Calculated properties

Hg<sub>4</sub>BeS<sub>5</sub> (I-4) was studied in r2SCAN+rVV10, where its atomic volume equals 22.7 Å^3/atom.
ZrNbSi (I4/mmm) was studied in r²SCAN, where its bulk modulus B equals 156 GPa.